DFT results

Formula  Space group  Case  Functional  Remark  Result
HfI₄ on clean β-Mo₂N(001)  -  coverage 0.69 per nm², intact  r2SCAN+rVV10  this method missed its lab check; the surface is metastable, as it has a lower form  E_ads (negative for stable adsorption) -5.09 eV
decomposition of surface-bound NH₃ to surface-bound NH₂ and H on Mo(110) with 1.1 coadsorbed C₆H₆ per nm²  -  1.75 nm² cell  RPBE//rev-vdW-DF2  any barrier to entering the layer is left out  saddle-point energy with respect to the gaseous reactant 0.39 eV
ordinary oxygen site in the vicinity of the interface of amorphous HfO₂ on amorphous In₂O₃  -  5.5 Å into the amorphous HfO2 from interface 2, total charge +1, reaction: O-H → H on another O, sought towards the channel's middle  HSE06 + transition-state theory with a kT/h prefactor  one path at one site in one model; the reactants have a lower arrangement; not checked against measurements  log10 of the zero-point-energy-corrected forward reaction frequency in Hz (s⁻¹) at 125 °C 10.7; log10 of the zero-point-energy-corrected forward reaction frequency in Hz (s⁻¹) at 400 °C 11.8
WCl⁺ formation from gas-phase WHCl (e⁻ + WHCl → WCl⁺ + H + 2e⁻)  -  -  ωB97M-V//ωB97X-D3(BJ)  not checked against measurements  thermochemical threshold at 0 K 10.94 eV
monoclinic hafnium oxide  -  Rh on the Hf site, net spin 1 μB at charge 0 and 0 μB at charge -1  DFT (r2SCAN)  the host also self-traps holes; such values missed their lab check  free-to-bound emission linewidth at 0 K (hole capture in charge state -1) 0.45 eV
neutral C atom interacting with a neutral Cs atom in vacuum  -  lowest electronic state found, relative to the separate atoms  scalar-relativistic ωB97M-V  not checked against measurements  interatomic potential at 0.15 Å 10719.9 eV; interatomic potential at 0.2 Å 6191.8 eV; interatomic potential at 0.25 Å 3833.2 eV; interatomic potential at 0.3 Å 2527.6 eV; interatomic potential at 0.35 Å 1763.2 eV; interatomic potential at 0.4 Å 1279.5 eV
low-density amorphous structure of InGaZnO₄ at 5.24 grams per cubic centimetre  -  O atom (bonded to 1 In and 2 Ga; 2.80 Å from the defect) at an O vacancy holding two H (charge +2; as one H on metal and a hydroxyl; the missing O was bonded to 2 Ga and 1 Zn; nearest metals Ga at 1.9 Å, Ga at 1.9 Å, Zn at 2.6 Å, In at 3.6 Å and Ga at 3.8 Å)  LAK on r2SCAN geometries  such values missed their lab check; a learned potential made the glass  ¹⁷O C_Q 3.30 MHz
BF₃ on the (211) surface of rhodium  -  -  optB88-vdW//rev-vdW-DF2  the same calculation in rev-vdW-DF2 missed its lab check on binding energies  Gibbs free energy change on adsorption (harmonic) at 200 °C and 10 Pa 0.71 eV; Gibbs free energy change on adsorption (harmonic) at 300 °C and 10 Pa 0.91 eV; Gibbs free energy change on adsorption (harmonic) at 400 °C and 10 Pa 1.11 eV
gaseous SiH(OEt)3  -  name: triethoxysilane  ωB97X-D3(BJ)  -  widest O–Si–O angle 113 °
missing oxygen atom in amorphous In-Zn oxide with an In-to-Zn atomic ratio of 1:3  -  153-atom sample no. 7, Fermi level at the conduction band minimum, against ½O2  DD-PBE0  a learned potential made the glass; not checked against measurements  ΔE_f of the most stable configuration among the sites, q = +2 1.76 eV; ΔE_f of the most stable configuration among the sites, q = 0 1.85 eV
wurtzite GaN with Mg on 25% of the cation sites and Zr on 25% of the cation sites  -  stress-free, one quasi-random Ga24Mg12Zr12N48 cell  r2SCAN+rVV10  this method missed its lab check  ε_∞ perpendicular to c 5.82; out-of-plane optical dielectric constant (parallel to c) 6.00
Al(N(CH₃)₂)Br_ads → Al(N(CH₃)₂)_ads + Br_ads on Al₃Ta(110) (Al termination)  -  -  rev-vdW-DF2  -  d(Al–Br) at the transition state for the bond being cleaved 3.55 angstrom; abs(ν_imag) at the TS, rigid slab 31 cm-1; transition-state net Bader charge of the adsorbate -0.98 e; change in forward activation energy on including zero-point energy -0.02 eV
amorphous SiO2 with 4.1 OH per nm²  -  tetrakis(dimethylamido)hafnium adsorbed on a full inhibitor layer of trimethoxy(phenyl)silane (bound by SiPh(OMe)3 + H* → SiC8H11O2* + CH4O; 2.1 per nm²), less one molecule per cell,, 1.45 nm² cell  r2SCAN+rVV10  one patch of a glass that a learned potential made; the reference layer relaxed to a lower form; the slab has a lower form  closest-contact distance r_min from adsorbate H to inhibitor H 2.23 angstrom; vertical position of the precursor's Hf atom relative to the topmost non-hydrogen atom of the unperturbed layer, positive above -0.9 angstrom; Bader charge of the adsorbate 0.01 e
copper  No. 225  freestanding 0.76-nm-thick (110)-oriented thin film, 6 atomic layers, 300 K, current along [1-10]  DFT (r2SCAN)  not checked against measurements  width-normalised Sharvin conductance G_Sh/W 13.0 G₀/nm; ballistic conductance normalised to cross-sectional area 1.33 ×10¹⁵ S/m²; ratio of ballistic conductance per cross-sectional area to that of the bulk 1.13; conductivity ratio σ/σ_bulk assuming equal, constant relaxation times 1.05
gas-phase abstraction Ir(EtCp)(cod) + CH3 → Ir(cyclo[C(CH2CH2)CHCHCHCH])(cod) + CH4  -  cod: 1,5-cyclooctadiene  PBE0-D3(BJ)//ωB97X-D3(BJ)  the same calculation in ωB97M-V missed its lab check on activation energies  activation enthalpy ΔH‡ at 298 K for the doublet pathway from isolated reactants 39.1 kJ mol⁻¹
lone nickel (Ni) atom on free-standing pristine monolayer h-BN, lattice stretched 4% in both in-plane directions  -  -  RPBE on r2SCAN+rVV10 geometries  the same calculation in r2SCAN+rVV10 missed its lab check  binding energy at the most stable site, relative to the free atom (positive = bound) 0.72 eV; energy at the penetration transition state, referenced to the free atom 3.48 eV